According to DFT-PBEsol, an iron dopant on an aluminum site (site 1 of 2) in AlIn2As3 in Pm, no. 6 (sublattice concentration 1/4) (remark: doubtful: the moment doesn't fit the electron count, so bands are partly filled on this k-mesh) has a total spin magnetic moment of the cell of 3.774 μ_B and a largest on-site spin moment of 2.957 μ_B. At the DFT-PBEsol level, a gallium dopant on a magnesium site in FeMg2BaH8 in P-3m1, no. 164 (sublattice concentration 1/6) (remark: doubtful) shows a total spin magnetic moment of the cell of 0.145 μ_B and a largest on-site spin moment of 0.023 μ_B. At the SCAN+rVV10 level, a selenium dopant on a bromine site in RbBrCl2 in P63/mmc, no. 194 (sublattice concentration 1/8) shows a total spin magnetic moment of the cell of 1 μ_B and a largest on-site spin moment of 0.509 μ_B. At the mTASK level, neutral lead on the selenium site (site 4 of 4) in Pb2MgSe3 in P-3m1, no. 164 (calculated in a cell of 48 atoms) (remark: doubtful) shows a total spin magnetic moment of the cell of 1.969 μ_B. At the DFT (LDA) level, a neutral vacant selenium site in LiCsSeO4 in F-43m, no. 216 (calculated in a cell of 56 atoms) (remark: doubtful: the cell's symmetry or starting geometry may have kept it from a lower structure) shows a total spin magnetic moment of the cell of 6 μ_B and a largest on-site spin moment of 1.209 μ_B. At the DFT-r2SCAN level, a europium dopant on a lanthanum site in A-lanthanum sesquioxide (sublattice concentration 1/18) shows a total spin magnetic moment of the cell of 6 μ_B and a largest on-site spin moment of 6.053 μ_B. According to r2SCAN+D3(BJ), a neutral vacant gallium site (site 2 of 3) in Ga3In3S2Se4 in P3m1, no. 156 (calculated in a cell of 36 atoms) (remark: doubtful: the moment doesn't fit the electron count, so bands are partly filled on this k-mesh) has a total spin magnetic moment of the cell of 0.625 μ_B and a largest on-site spin moment of 0.051 μ_B. At the AM05 level, Pt substituting for Ag in chalcopyrite AgGaS2 in I-42d (12.5% Pt) (remark: doubtful: the moment doesn't fit the electron count, so bands are partly filled on this k-mesh) shows a total spin magnetic moment of the cell of 0.852 μ_B and a largest on-site spin moment of 0.400 μ_B. At the SOGGA level, neutral aluminum on the antimony site (site 3 of 3) in ordered In0.2Al0.8Sb in I-4m2, no. 119 (calculated in a cell of 30 atoms) (remark: doubtful) shows a total spin magnetic moment of the cell of 0.257 μ_B and a largest on-site spin moment of 0.018 μ_B. At the DFT-PBEsol level, a silver dopant on a cadmium site in CrCdF6 in R-3, no. 148 (sublattice concentration 1/4) shows a total spin magnetic moment of the cell of 7 μ_B and a largest on-site spin moment of 1.663 μ_B. At the r2SCAN+D3(BJ)-ATM level, a bromine dopant on a tellurium site (next to 3 Al) in AlGa3TeSe3 in P3m1, no. 156 (sublattice concentration 1/6) (remark: doubtful: the moment doesn't fit the electron count, so bands are partly filled on this k-mesh) shows a total spin magnetic moment of the cell of 0.573 μ_B and a largest on-site spin moment of 0.036 μ_B. According to MS0, a neutral vacant aluminum site in Al2Cs2P2O9 in P-1, no. 2 (calculated in a cell of 45 atoms) has a total spin magnetic moment of the cell of 3 μ_B and a largest on-site spin moment of 0.734 μ_B. According to SOGGA, a silver dopant on a manganese site (site 1 of 2) in TaFeMn2O6 in R3, no. 146 (sublattice concentration 1/8) has a total spin magnetic moment of the cell of 16 μ_B and a largest on-site spin moment of 4.349 μ_B. At the LMBJ level, a tungsten dopant on a molybdenum site (site 1 of 2) in alpha-nickel(II) molybdate in C2/m, no. 12 (sublattice concentration 1/4) shows a total spin magnetic moment of the cell of 8 μ_B and a largest on-site spin moment of 1.825 μ_B. At the rVV10 level, the neutral zinc self-interstitial in zinc telluride in P-3m1, no. 164 (calculated in a cell of 36 atoms) (remark: doubtful) shows a total spin magnetic moment of the cell of 0.192 μ_B and a largest on-site spin moment of 0.052 μ_B. According to r2SCAN+D4, Ga substituting for Zn (site 3 of 3) in MgCd2Zn3Te6 in Pm (1 in 12) (remark: doubtful) has a total spin magnetic moment of the cell of 0.500 μ_B and a largest on-site spin moment of 0.123 μ_B. At the TASK level, a ruthenium dopant on an indium site in cadmium indium oxide in I41/amd, no. 141 (sublattice concentration 1/8) shows a total spin magnetic moment of the cell of 1.058 μ_B and a largest on-site spin moment of 0.932 μ_B. According to DD-r2SCANH, neutral indium on the phosphorus site (site 1 of 3) in AlIn5P4Sb2 in Pmm2, no. 25 (calculated in a cell of 24 atoms) (remark: doubtful) has a total spin magnetic moment of the cell of 0.000 μ_B. According to r2SCAN+rVV10, Pd substituting for Ni in Rb2Co2NiS4 in Fmmm (1 in 4) has a total spin magnetic moment of the cell of 8 μ_B and a largest on-site spin moment of 1.039 μ_B. At the r2SCAN+rVV10 level, a manganese dopant on a copper site in copper zinc tin selenide in I-42m, no. 121 (sublattice concentration 1/8) (remark: doubtful: the moment doesn't fit the electron count, so bands are partly filled on this k-mesh) shows a total spin magnetic moment of the cell of 4.519 μ_B and a largest on-site spin moment of 4.332 μ_B. At the DFT-PBEsol level, Mn substituting for Cu (next to 8 Al, 5 Cu and 1 Ni) in CoNi2Cu2Al5 in P4mm (1 in 8) (remark: doubtful) shows a total spin magnetic moment of the cell of 2.486 μ_B. According to DFT-r2SCAN, a neutral vacant barium site in CdBaS2 in Pnma, no. 62 (calculated in a cell of 32 atoms) (remark: doubtful) has a total spin magnetic moment of the cell of 1.998 μ_B. At the DFT-r2SCAN level, a gold dopant on a magnesium site (site 1 of 3) in ZnMg2O3 in Cmmm, no. 65 (sublattice concentration 1/16) shows a total spin magnetic moment of the cell of 1 μ_B and a largest on-site spin moment of 0.525 μ_B. At the PBEsol+D3(BJ) level, Ga6In2AsSe7 in P1, no. 1 (pair in the middle configuration) shows a total spin magnetic moment of the cell of 0.085 μ_B and a largest on-site spin moment of 0.019 μ_B.